Simulation summary

| Crystal | Case | Method | Remark | Hf 4f7/2 binding energy shift relative to the substrate peak [eV] | Initial-state component of the Hf 4f7/2 binding energy shift with respect to the substrate line [eV] | Final-state term of ΔEB(Hf 4f7/2) relative to the substrate peak [eV] |
|---|---|---|---|---|---|---|
| fluorinated (001) surface of monoclinic HfO₂ with a bridging F coverage of 7.6 nm⁻² | surface Hf atom (bonded to 4 O and 2 F, and to F of the adsorbate; 1.1 Å below the adsorbate-free surface's top heavy atom) beside intact adsorbed hexafluoroacetylacetone (enol), surface concentration Γ = 0.95 nm⁻² | r²SCAN ΔSCF on r²SCAN+rVV10 geometries | its lab check passed, but had no case like this; one of several forms of this termination; the surface is metastable, as it has a lower form; at best metastable, as a reacted form is lower; less sure for a transition metal in a compound | 0.75 | 0.49 | 0.26 |